DFT results

ωB97M-V/SMD//B3LYP-D4 run on cleavage of the Si–O bond by aqueous F⁻ in the Si(OSiH3)(OH)2-OSiH3 cluster model of SiO2, 2 further explicit waters, etchant at 1 mol/L, associative path (remark: this method missed its lab check) finished: ΔGRC relative to isolated reactants (T = 25 °C) = 5.0 kJ mol⁻¹, Gibbs free energy change at 25 °C from the separated reactants to transition state 1 (Si-F bond-forming step) = 15.9 kJ mol⁻¹, Gibbs free energy of the intermediate (adduct) relative to the separated reactants at 25 °C = 9.5 kJ mol⁻¹, G_rel(TS2) at 25 °C (Si–O bond rupture, isolated reactants = 0) = 50.7 kJ mol⁻¹, Gibbs energy ΔG of the post-reactive complex relative to the reactants at infinite separation (25 °C) = 21.0 kJ mol⁻¹
RPBE + transition-state theory with a kT/h prefactor run on a Si dangling bond (backed by three O) near the interface of SiO2 on Si0.75Ge0.25(110) strained to Si, 4.3 Å into the amorphous SiO2 from interface 2, total charge 0, reaction: Si-Cl + H2O → Si-OH + HCl (remark: one path at one site in one model; an end point may not be fully relaxed; not checked against measurements) finished: log10 of the forward rate constant (s⁻¹) from the ZPE-corrected barrier at 125 °C = -2.0, log10 of the forward rate constant (s⁻¹) from the ZPE-corrected barrier at 400 °C = 4.3, log10(k_rev/s⁻¹) with zero-point energy correction at 125 °C = 6.2, log10(k_rev/s⁻¹) with zero-point energy correction at 400 °C = 9.2